{"compound": "CsCrBr2Cl", "space_group": "C2221", "method": "a study of an altermagnet's splitting in HSE06 (with r2SCAN+rVV10's k-mesh correction)", "remark": "from a coarse k-mesh", "average altermagnetic spin splitting (HSE06) [eV]": 0.005}
{"compound": "Fe2Mn3O2F8", "space_group": "P-421m", "method": "a study of an altermagnet's splitting in HSE06 (with r2SCAN's k-mesh correction)", "remark": "from a coarse k-mesh", "average altermagnetic spin splitting (HSE06) [eV]": 0.195}
{"compound": "NiMnO5P", "space_group": "C2/c", "method": "a test of r2SCAN+U's magnetic order (no splitting calculated)", "average altermagnetic spin splitting (HSE06) [eV]": 0.000}
{"compound": "Mn2CdOSe2", "space_group": "I-4m2", "method": "a study of an altermagnet's splitting in HSE06 (with r2SCAN+rVV10's k-mesh correction)", "average altermagnetic spin splitting (HSE06) [eV]": 0.326}
{"compound": "RuRb2O4", "space_group": "Pnma", "method": "a test of r2SCAN's magnetic order (no splitting calculated)", "average altermagnetic spin splitting (HSE06) [eV]": 0.000}
{"compound": "Fe2Ba2O5", "space_group": "C2", "method": "a study of an altermagnet's splitting in HSE06 (with r2SCAN+rVV10's k-mesh correction)", "remark": "from a coarse k-mesh", "average altermagnetic spin splitting (HSE06) [eV]": 0.068}
{"compound": "Bi2AgMnNa3", "space_group": "C2", "method": "a study of an altermagnet's splitting in HSE06 (with r2SCAN+rVV10's k-mesh correction)", "average altermagnetic spin splitting (HSE06) [eV]": 0.045}
{"compound": "LiNbO3-type ReLiO3", "method": "a test of r2SCAN's magnetic order (no splitting calculated)", "average altermagnetic spin splitting (HSE06) [eV]": 0.000}
{"compound": "CoO", "space_group": "P63/mmc", "method": "a study of an altermagnet's splitting in HSE06 (with r2SCAN's k-mesh correction)", "remark": "from a coarse k-mesh", "average altermagnetic spin splitting (HSE06) [eV]": 0.075}
{"compound": "V2O(PO4)", "space_group": "I41/amd", "method": "a test of r2SCAN+rVV10's magnetic order (no splitting calculated)", "average altermagnetic spin splitting (HSE06) [eV]": 0.000}
{"compound": "MnNaO2", "space_group": "I41/a", "method": "a study of an altermagnet's splitting in HSE06 (with r2SCAN's k-mesh correction)", "remark": "from a coarse k-mesh", "average altermagnetic spin splitting (HSE06) [eV]": 0.160}
{"compound": "double perovskite UCoSr2O6", "method": "a study of an altermagnet's splitting in HSE06 (with r2SCAN+U's k-mesh correction)", "remark": "from a coarse k-mesh", "average altermagnetic spin splitting (HSE06) [eV]": 0.022}
{"compound": "AgBi2F12", "space_group": "P-1", "method": "a test of r2SCAN+rVV10's magnetic order (no splitting calculated)", "average altermagnetic spin splitting (HSE06) [eV]": 0.000}
{"compound": "CrNi2O5", "space_group": "I41/amd", "method": "a study of an altermagnet's splitting in HSE06 (with r2SCAN+U's k-mesh correction)", "average altermagnetic spin splitting (HSE06) [eV]": 0.066}
{"compound": "Ba2MnO3", "space_group": "C2221", "method": "a study of an altermagnet's splitting in HSE06 (with r2SCAN's k-mesh correction)", "remark": "from a coarse k-mesh", "average altermagnetic spin splitting (HSE06) [eV]": 0.032}
{"compound": "Co2(PO4)(OH)", "space_group": "Cc", "method": "a study of an altermagnet's splitting in HSE06 (with r2SCAN's k-mesh correction)", "remark": "from a coarse k-mesh", "average altermagnetic spin splitting (HSE06) [eV]": 0.078}